DFT results

DFT-LDA predicts that the (110) surface of MgScNiCu in F-43m (8.8 Å film) (remark: doubtful: it includes the strain energy of another functional's geometry) has an E_surf of 1.73 J m-2.